crystal, symmetry, case, theory, remark, result
VMoSb4, Cm, "As substituting for Sb (next to 2 Mo, 3 Sb and 1 V), 1 in 24", r2SCAN+SOC, -, DOS within ~0.4 eV of EF 0.476 states/eV per atom
rhombohedral In₂Ga₂PSb₃, R3̄m, "Ga(Sb)⁰ (next to 6 Ga), 32-atom cell", vdW-DF2, -, DOS within ~0.4 eV of EF 0.479 states/eV per atom
tetragonal W₄Cr₅, I4/mmm, -, PBEsol, -, DOS within ~0.4 eV of EF 0.756 states/eV per atom
monoclinic Pd₆SnBi₂, Cm, "Sb(Sn), 1 in 4", r2SCAN, -, DOS within ~0.4 eV of EF 0.371 states/eV per atom
tetragonal Ta₇Nb, I4/mmm, -, LDA, -, DOS within ~0.4 eV of EF 1.370 states/eV per atom
tetragonal Nb₆WZn, I4/mmm, "V(W)⁰, 32-atom cell", r2SCAN+SOC, -, DOS within ~0.4 eV of EF 0.989 states/eV per atom
tetragonal Cu₅SnAs, P4/mmm, "V(Cu)⁰ (11-fold site), 28-atom cell", PBEsol, -, DOS within ~0.4 eV of EF 0.306 states/eV per atom
tetragonal Fe₂CoAl₄, I4/mmm, -, r2SCAN, "doubtful: the average over energy may be far from the value at the Fermi level itself, and can even change the other way", DOS within ~0.4 eV of EF 0.693 states/eV per atom
cubic Ni₃In, Pm3̄m, -, LDA, -, DOS within ~0.4 eV of EF 1.278 states/eV per atom; degree of spin polarisation around EF -20.99 %; maximum spin magnetic moment on a single atom 0.190 μB
orthorhombic TiNb₂Si₆, C222, "As(Si) (next to 4 Nb, 9 Si and 1 Ti), 1 in 24", r2SCAN+D3(BJ)-ATM, -, DOS within ~0.4 eV of EF 0.287 states/eV per atom
cubic YbPdCu₄, F4̄3m, -, r2SCAN+rVV10, -, DOS within ~0.4 eV of EF 2.197 states/eV per atom
rhombohedral Ta₃V₃Rh₂, R32, "v(Rh)⁰, 32-atom cell", N12, -, DOS within ~0.4 eV of EF 1.065 states/eV per atom